Computed values

compound; system; theory; remark; result
amorphous Ga-Zn-O with Ga:Zn = 5:1; "O atom (bonded to 3 Ga; 3.80 Å from the defect) at an O vacancy (charge +2; the missing O was bonded to 2 Ga and 1 Zn; nearest metals Ga at 2.1 Å, Ga at 2.5 Å, Zn at 2.6 Å, Ga at 2.9 Å and Ga at 3.3 Å)"; r²SCAN; "not checked against measurements; a learned potential made the glass; includes a lasting rearrangement of the glass; without the cell's charged background, about 0.2 eV higher per unit of positive charge; with the core hole its sign may differ"; "initial-state O 1s core-level shift (CLS) from the mean O binding energy in the defect-free film 0.43 eV; initial-state O 1s core-level shift (CLS) from the same atom's binding energy in the pristine structure -0.16 eV"
monoclinic ZrO₂; Feᵢ, q = +3, spin state 2S = 3; HSE06; -; "smallest eigenvalue of the on-site force-constant matrix of Fe 9.7 eV/Å²; on-site force constant of Fe along the intermediate principal axis 37.9 eV/Å²; on-site spring constant k_max of iron in the direction of greatest stiffness 39.3 eV/Å²"
bixbyite Y₂O₃; (Si_Y–Si_Y) defect complex, charge +2, C1 symmetry, local vibrational mode: the 3rd highest of 8; r²SCAN; its lab check passed, but had no case like this; isotopic shift of the harmonic frequency on replacing both ²⁸Si atoms of the defect with ³⁰Si -7.9 1/cm
gaseous Si(OtBu); name: (tert-butoxo)silicon; G0W0@ωB97X-D3(BJ)//ωB97X-D3(BJ); not checked against measurements; "binding energy of occupied level 1, counted from the highest, with levels of like energy grouped 6.5 eV; binding energy of occupied level 2, counted from the highest, with levels of like energy grouped 10.4 eV; binding energy of occupied level 3, counted from the highest, with levels of like energy grouped 11.0 eV; binding energy of occupied level 4, counted from the highest, with levels of like energy grouped 11.2 eV; binding energy of occupied level 5, counted from the highest, with levels of like energy grouped 11.9 eV; binding energy of occupied level 6, counted from the highest, with levels of like energy grouped 12.3 eV"
non-crystalline Ta₃N₅; reaction Ta-N + HBr → Ta-Br + H-N of one molecule with one Ta-N bond, for cleavage of one 1.94 Å bond chosen for its low final-state energy, with attack on Ta bound to 5 N and the leaving N bridging 3 Ta at 100° and 102° to the cleaved bond; r2SCAN+rVV10; "a learned potential made the glass; other bonds change too; the molecule falls apart with no barrier; the attacked bond doesn't fully break"; ZPE correction to the reaction energy (from the gas-phase molecule and pristine glass) 0.16 eV
the gas-phase protolysis Al(CH3)2Cl + HBr → Al(CH3)2Br + HCl; -; CCSD(T)//ωB97X-D3(BJ); -; ΔH_rxn at 298 K 0.2 kJ mol⁻¹
Al dopant on the Hf site at the 180° (010) domain wall in orthorhombic Pca2_1 HfO₂; tetragonal pattern maintained, polar layers aligned, -1% biaxial strain orthogonal to the polar axis, defect charge q = -1, located at (0, 0, 0) of the non-polar parent cell, one defect per 53 Å² of wall, oxygen staying within its cation tetrahedron as the wall moves; HSE06 on r2SCAN+rVV10 geometries; "not checked against measurements; the wall slides freely from some places; uncorrected for its images' field, which can attract the wall"; "maximum cumulative energy rise as the domain wall passes the defect, easier direction 0.465 eV; overall barrier to wall passage through the defect, higher-barrier direction 0.466 eV"
amorphous In-Zn-O with In:Zn = 5:1; O atom (bonded to 3 In and 1 Zn at 2.04 to 2.49 Å), defect-free quenched configuration #7; r²SCAN; "such values missed their lab check; a learned potential made the glass"; "nuclear quadrupole coupling constant C_Q of ¹⁷O 3.18 MHz; quadrupolar asymmetry 0.26"
amorphous InGaZnO_x (In/Ga/Zn molar ratio 1/4/1); "O atom (bonded to 2 In and 1 Ga; 2.92 Å from the defect) at an O vacancy holding one H (charge -1; as H on metal; the missing O was bonded to 3 Ga; nearest metals Ga at 1.5 Å, Ga at 2.1 Å, Ga at 2.4 Å, Ga at 3.7 Å and Ga at 3.8 Å)"; LAK on r2SCAN geometries; "such values missed their lab check; a learned potential made the glass; metals trap two of the electrons, and in HSE06 such forms are almost never as stable as charge +1"; nuclear quadrupole coupling constant C_Q of ¹⁷O 5.04 MHz
aqueous cleavage of the Si-H bond of SiH(NH2)2-H (a cluster model of hydrogen-rich nitride or polysilazane) by water; +3 explicit H2O, pure H2O, associative; LC-ωPBE-D3(BJ)/SMD//B3LYP-D4; "this method missed its lab check; in ωB97M-V/SMD it lies below a neighboring minimum, so is no barrier from that side"; G(TS2, 2 H transfers) − G(separated reactants) at 25 °C 42.0 kJ mol⁻¹
amorphous In-Ga-O with In:Ga = 1:5; "Ga atom (bonded to 4 O; to 5 O without the defect; 3.80 Å from the defect) at interstitial H (charge -1; as a hydroxyl; nearest metals Ga at 2.6 Å, Ga at 2.7 Å, Ga at 2.8 Å, Ga at 2.9 Å and Ga at 3.0 Å)"; LAK on r2SCAN geometries; "such values missed their lab check; a learned potential made the glass; metals trap two of the electrons, and in HSE06 such forms are almost never as stable as charge +1; includes a lasting rearrangement of the glass"; ⁷¹Ga NMR quadrupolar coupling parameter C_Q 32.4 MHz
cassiterite (SnO₂); Zn_Sn, spin magnetic moments of 3 and 2 μB in charge states +1 and 0, respectively; HSE06; "the same atoms are lower as another defect; such energies were too low in their lab check"; "vertical transition energy for radiative electron capture, initial charge state +1 1.26 eV; vertical photoionization energy for hole emission from charge state +1 1.60 eV"
gas-phase dissociative ionization e⁻ + MnCp(CO)2(NH3) → Mn(CO)2(NH3)⁺ + Cp + 2 e⁻; -; r2SCAN-D4//ωB97X-D3(BJ); not checked against measurements; thermochemical threshold Eth(0 K) 10.12 eV
(0001)-oriented AlN with three-quarters of a monolayer of fluorine atoms, referenced to the topmost aluminum layer; "N atom (bonded to 3 H, and to Al of the surface; donating 3 H bonds to F) of intact adsorbed NH3, 1.00 nm⁻² coverage"; HSE06 ΔSCF on r2SCAN+rVV10 geometries; "its lab check passed, but had no case like this; the slab has an unscreened polarization field; the slab's own field lowers the top's lines by roughly 0.55 eV against the substrate's; a bond of the surface opens"; "N 1s binding energy (referenced to the vacuum level of the adsorbate-free surface, calibrated to one measured line) 406.53 eV; ΔBE(N 1s) vs. the substrate peak 3.05 eV"
pristine Ru(0001) slab; "band of the rock of CH3 bonded to C (the highest in wavenumber of 4 such; one mode per cell) at the reacting site after the step AlMe2(OiPr) → AlMe(OiPr)* + Me*, 1.0 nm² surface cell"; PBEsol; "not checked against measurements; the product may have lower forms"; out-of-plane IR intensity per cell 0.5 km/mol
aqueous [TiF₂(OH)₂(H₂O)₂] + H⁺ + e⁻ ⇌ [TiF₂(OH)(H₂O)₃]; -; PBE0-D3(BJ)/SMD//B3LYP-D4 with no outer waters; "the same calculation in ωB97M-V/SMD missed its lab check; the method's mean absolute error on like measurements is 0.38 V"; standard reduction potential E° versus the standard hydrogen electrode -0.36 V